Calculated properties

Crystal & System & Theory & Remark & Result \\
\hline
gaseous CuF(NH2) & name: amidofluorocopper & binary-encounter-Bethe (BEB) theory on Hartree-Fock orbitals with an ωB97M-V threshold & not checked against measurements; Hartree-Fock's electronic state may differ from DFT's & total electron-impact ionization cross section at 100 eV 6.12 Å²; total electron-impact ionization cross section at 200 eV 5.90 Å²; total electron-impact ionization cross section at 500 eV 4.19 Å²; total electron-impact ionization cross section at 1000 eV 2.77 Å² \\
gas-phase electron-impact dissociative ionization GaCl(NH2) + e⁻ → NH2⁺ + GaCl + 2e⁻ & - & B2GP-PLYP-D3(BJ)//ωB97X-D3(BJ) & not checked against measurements & thermochemical threshold energy at 0 K 12.45 eV \\
Cu(P(CH3)3)Cp adsorbed on Al-terminated θ-CuAl2(001) & - & r2SCAN+rVV10//rev-vdW-DF2 & the same calculation in rev-vdW-DF2 missed its lab check on binding energies & harmonic free energy of adsorption at 10 Pa (200 °C) -0.39 eV; harmonic free energy of adsorption at 10 Pa (300 °C) -0.11 eV; harmonic free energy of adsorption at 10 Pa (400 °C) 0.17 eV \\
gas-phase dissociation HfEt(NMe2)⁺ (rearranged) → Hf(NMe2)⁺ + C2H5 & - & ωB97M-V//ωB97X-D3(BJ) & not checked against measurements & dissociation energy at 0 K 2.75 eV \\